DFT results

Within r²SCAN, Ba2O13Zr6 (space group C2/m) is found to have an imaginary part of the dielectric constant due to interband transitions at 3 eV of 2.8 and an imaginary part of the dielectric constant due to interband transitions at 5 eV of 0.81.
Cr2GeS4 (space group Fd-3m) was studied in r²SCAN, where its imaginary part of the dielectric constant due to interband transitions at 0.5 eV equals 8.1, its imaginary part of the dielectric constant due to interband transitions at 0.75 eV equals 4.8, its imaginary part of the dielectric constant due to interband transitions at 1 eV equals 12, its imaginary part of the dielectric constant due to interband transitions at 1.25 eV equals 12, its imaginary part of the dielectric constant due to interband transitions at 1.5 eV equals 6.8 and its imaginary part of the dielectric constant due to interband transitions at 2 eV equals 5.8.